Simulation summary

Calculations on Dion–Jacobson CsNdTa2O7 (P4/mmm, tetragonal) with r²SCAN (remark: 4f levels left out) yield a ΔE_hull of 32 meV atom⁻¹, a density ρ of 7.27 g/cm3 and a formation energy with SOC of -3.158 eV atom⁻¹. With r²SCAN, we obtain for Li3CeBi2 (P-3m1) (at 600 K) a median MFP of heat-carrying phonons of 23 nm, a median velocity of the phonons responsible for heat conduction of 1.8 km/s and a median phonon lifetime (heat-carrying modes) of 12 ps. With r2SCAN+rVV10 and r2SCAN, we obtain for SbSeI (Pnma, orthorhombic) a Fröhlich coupling constant α for electrons of 1.46, a polaron binding energy for electrons of 21 meV, an electron polaron effective mass of 0.44 m_e and a ⟨ħω_LO⟩ of 14 meV. With r2SCAN+U, we obtain for ordered W0.5Mo0.5O2 (Cmmm, orthorhombic) (T = 600 K) a κ_lat (a axis) of 12 W m-1 K-1, a κL,b of 12 W m-1 K-1 and a lattice thermal conductivity along the c axis of 29 W m-1 K-1.